Relaxed structures from a DFT study of the gas-phase oxidative addition NiCl2 + HI → NiHCl2I

They can include metastable forms and fragments. Learned potentials proposed many of the starting structures.

A free molecule (2 Cl, 1 H, 1 I and 1 Ni atoms, singlet), relaxed in ωB97X-D3(BJ):
5
pbc="F F F"
Ni 0.132 -0.115 -0.097
Cl 1.471 0.032 -1.681
Cl -1.115 -0.605 1.562
H 0.718 -1.411 -0.143
I -1.206 2.099 0.36

A free molecule (2 Cl, 1 H, 1 I and 1 Ni atoms, triplet), relaxed in ωB97X-D3(BJ):
5
pbc="F F F"
Ni -0.1 0.122 -0.129
Cl -0.247 0.499 -2.166
Cl -0.205 0.001 1.998
H -1.076 1.148 -0.183
I 1.628 -1.77 0.481
